VCu<sub>2</sub> (space group P6/mmm) was studied in SevenNet-0 (machine-learned potential) (remark: without LO-TO splitting), where its highest-frequency Γ mode without LO–TO splitting equals 264 cm⁻¹.
Within GGA-PBEsol, Ni<sub>7</sub>Ag (space group Fm-3m) (remark: without LO-TO splitting) is found to have a highest-frequency Γ mode without LO–TO splitting of 324 cm⁻¹.
Ag<sub>2</sub>GaSn (space group P4/mmm) was studied in LDA (remark: without LO-TO splitting), where its highest-frequency Γ mode without LO–TO splitting equals 146 cm⁻¹.
La<sub>6</sub>IrO<sub>12</sub> (space group R-3) was studied in HSE06 (remark: without LO-TO splitting), where its highest-frequency Γ mode without LO–TO splitting equals 704 cm⁻¹.